With DFT-PBEsol, we obtain for Li₃As (space group P6₃/mmc) (remark: doubtful) a mean nearest-neighbour (NN) spacing of 2.545 Å.

With DFT (LDA), we obtain for a neutral vacancy on the oxygen sublattice (site 8 of 8) in HfTi₃O₈ (space group Pm) (24-atom simulation cell) a mean outward NN displacement Δr around the defect of -0.044 Å and a largest displacement magnitude among host-lattice atoms of 0.369 Å.